When Ba5SSe4 (Immm) is calculated with GGA-PBEsol, the static dielectric constant κ is 14. When NbO4Tl3 (Imm2) (at 2 GPa) is calculated with GGA-PBEsol, the static dielectric constant κ is 18. We ran GGA-PBEsol on CsLi2RbSe2 (P4mm) and found that its static dielectric constant κ is 9. When Cu2S3Si (Cmc21) (-2% uniaxial strain along [100]) is calculated with r²SCAN, the static dielectric constant κ is 10. When F6HfZn (R-3) (on the lattice of ZnTiF6) is calculated with r²SCAN, the static dielectric constant κ is 8. When cubic diamond (carbon) (-2.4% uniaxial strain along [111]) is calculated with GGA-PBEsol, the static dielectric constant κ is 6. In the lab, unstrained C (diamond, Fd-3m) shows a static permittivity of 5.7 (dc). We ran r²SCAN on Li3MoO3F3 (R3) (at 3 GPa) and found that its static dielectric constant κ is 9. We ran GGA-PBEsol on CdMg2Te4Zn (Cm) and found that its static dielectric constant κ is 10.